Simulation summary

Formula, Symmetry, Case, Theory, Remark, Result
4H-SiC, P63mc, "Mg on Si's site next to interstitial F, 4H polytype, charge +1, spin 1, on the quasi-cubic site of Si, about Cs symmetry, nucleus: Si with 4 C at 1.85 to 1.95 Å and 1 Mg at 2.58 Å, 1.87 Å from the atom with the most spin, mean of 2 alike", PBEsol on HSE06 geometries, -, net spin on the atom (in its Voronoi cell) 0.013 electrons
monoclinic HfO2, -, "S–vacancy defect pair (S_O–V_O), charge -1, spin 1/2, on the O site with 3 Hf at a mean 2.08 Å and the O site with 3 Hf at a mean 2.08 Å, about C1 symmetry, nucleus: Hf with 6 O at 2.03 to 2.30 Å and 1 S at 3.32 Å, 3.87 Å from the atom with the most spin", hybrid DFT (HSE06), this charge is never the stable one, net spin on the atom (in its Voronoi cell) -0.026 electrons; net s spin on the atom (in its PAW sphere) -0.001 electrons; net p spin on the atom (in its PAW sphere) -0.001 electrons; net d spin on the atom (in its PAW sphere) -0.015 electrons